First-principles data

monoclinic Br8 Fe2 Po1 (C2/m, monoclinic) by r2SCAN+U+rVV10 => electron mass (along a) 0.81 m_e, electron mass (along b) 2.1 m_e, electron mass (along c) 3.1 m_e
monoclinic Br6 Cu1 Sc1 Tl1 (C2, monoclinic) by r2SCAN+rVV10 => electron mass (at 2° from [101]) 9.7 m_e, electron mass (along b) 10 m_e, electron mass (at 5° from [10−1]) 20 m_e
monoclinic In1 Te3 V1 (P2_1/m, monoclinic) by r2SCAN+rVV10 => electron mass (at 15° from a) 0.21 m_e, electron mass (along b) 0.40 m_e, electron mass (at 15° from the normal to the ab plane) 0.56 m_e
triclinic Cs1 Mo2 Na3 O20 U4 (P-1, triclinic) by r²SCAN => electron mass (at 7° from b) 21 m_e
monoclinic Au2 F8 Li1 (C2/m, monoclinic) by r2SCAN+rVV10 => electron mass (at 16° from [101]) 2.2 m_e, electron mass (at 18° from [10−1]) 7.2 m_e, electron mass (along b) 7.3 m_e
monoclinic Ag2 Br8 Re1 Tl1 (P2/m, monoclinic) by r2SCAN+rVV10 => electron mass (along [10−1]) 0.32 m_e, electron mass (along b) 0.92 m_e, electron mass (at 7° from [101]) 25 m_e
orthorhombic Ag1 S3 Sn1 Y1 (Pnma, orthorhombic) by r²SCAN => electron mass (along b) 0.43 m_e, electron mass (along c) 1.2 m_e, electron mass (along a) 1.3 m_e
triclinic Co1 Na4 O4 (P-1, triclinic) by r2SCAN+U => electron mass (at 30° from a) 25 m_e
trigonal In2 Mg3 S6 (P3m1, trigonal) by r2SCAN+rVV10 => electron mass (in the ab plane) 0.29 m_e, electron mass (along c) 0.36 m_e
orthorhombic Np1 Pb2 S4 (Pbam, orthorhombic) by r2SCAN+rVV10 => electron mass (along c) 3.4 m_e, electron mass (along b) 4.8 m_e, electron mass (along a) 9.1 m_e
monoclinic ordered Sr3As0.5P1.5 (P2_1/c, monoclinic) by r2SCAN+rVV10 => electron mass (at 9° from c) 0.21 m_e, electron mass (along b) 0.26 m_e, electron mass (at 9° from the normal to the bc plane) 0.27 m_e
trigonal Gd6 Mg1 S14 Si2 (P3, trigonal) by r²SCAN => electron mass (in the ab plane) 2.0 m_e, electron mass (along c) 1.1 m_e
orthorhombic Se5 Sm2 U1 (Pnma, orthorhombic) by r2SCAN+rVV10 => electron mass (along b) 0.98 m_e, electron mass (along a) 1.7 m_e, electron mass (along c) 2.3 m_e
Na5BiTe4 (Immm) by r2SCAN+rVV10 => electron mass (along a) 0.13 m_e, electron mass (along b) 0.36 m_e, electron mass (along c) 28 m_e
Na2Li2TcO4 (C2/m) by r²SCAN => electron mass (along a) 18 m_e, electron mass (along b) 35 m_e
triclinic Ag1 Au1 F5 (P-1, triclinic) by r²SCAN => electron mass (along a) 0.36 m_e, electron mass (at 2° from [01−1]) 8.7 m_e